Computed values

We ran optB88-vdW//r²SCAN+rVV10 on the reaction [C6H6N]* + Hf(OtBu)4 → OtBu* + [C6H6N]Hf(OtBu)3 (Hf(OtBu)4 = tetrakis(tert-butoxo)hafnium) at a full inhibitor layer of aniline (bound by aniline → C6H6N* + ½ H2; 5.4 per nm²), less one molecule per cell, on bare Cu(111) (1.48 nm² cell) (remark: not checked against measurements; a surface atom is drawn up, over an unknown barrier) and found that its reaction energy before product desorption, relative to the separated reactants is 0.85 eV and its net reaction energy with reactants and products at infinite separation is 1.18 eV.
When the reaction SiHCl3(g) → SiCl3* + H* (dissociative adsorption) at neighbouring atoms of two dimers in one row (bare Si and bare Si) on clean Si(001)-(2×1) surface (A = 2.36 nm² per surface cell) is calculated with transition-state theory on HSE06-D3(BJ)//r²SCAN+rVV10 (remark: r2SCAN+rVV10 missed its lab check on barriers; the path was followed in a higher electronic state), the log10 of the reaction rate per free site in s⁻¹ from the gas at 1 Torr and 400 °C is 3.5, the log10 of the reaction rate per free site in s⁻¹ from the gas at 1 Torr and 600 °C is 3.1, the log10 of the reaction rate per free site in s⁻¹ from the gas at 1 Torr and 800 °C is 2.9, the log10 of the reaction rate per free site in s⁻¹ from the gas at 1 Torr and 1000 °C is 2.8, the log10 of the surface reaction rate constant in s⁻¹, starting from the adsorbed state, at 400 °C is 10.9 and the log10 of the surface reaction rate constant in s⁻¹, starting from the adsorbed state, at 600 °C is 11.2.
When an adatom of H on free-standing monolayer WS2 (2H) under 2% biaxial compression is calculated with DFT-HSE06 (remark: not checked against measurements), the binding energy of the free neutral atom to the sheet (positive if bound) is 0.29 eV.
We ran detailed balance with unit sticking on rev-vdW-DF2 on TiBr<sub>3</sub> adspecies on the Al termination of Al<sub>3</sub>Ti(110) (remark: this method missed its lab check on binding energies; the program warned about an electronic state) and found that its log₁₀ of the desorption rate coefficient in s⁻¹ at 200 °C is -10.7, its log₁₀ of the desorption rate coefficient in s⁻¹ at 300 °C is -5.8 and its log₁₀ of the desorption rate coefficient in s⁻¹ at 400 °C is -2.3.